Simulation summary

| Formula | Space group | Case | Method | Remark | Result |
|---|---|---|---|---|---|
| C3Ge4Si6Zr | Cm | - | SevenNet-0 (machine-learned potential) | doubtful: it relaxed to a cell whose proportions differ from the given one's by over 8% | lowest optical phonon at the zone centre (negative if imaginary) 40.56 cm⁻¹ |
| CuNb3 | Cmmm | with the lattice vectors of V3Cu | DFT-r2SCAN | - | mean distance to the nearest neighbour 2.485 Å; mean distance from the Nb site to its 14 nearest neighbours 2.749 Å |
| Al5InPt4 | Cm | - | DFT (LDA) | - | density of states within about 0.2 eV of the Fermi level 0.179 states/eV per atom |
| BeMg2SeTe2 | Imm2 | - | DFT-HSE06 | - | onset of strong absorption (10 per μm) 4.297 eV; reflectance at 589 nm 17.38 %; refractive index at 589 nm 2.430; extinction coefficient at 589 nm 0.000; refractive index at 193 nm 2.397; extinction coefficient at 193 nm 2.420 |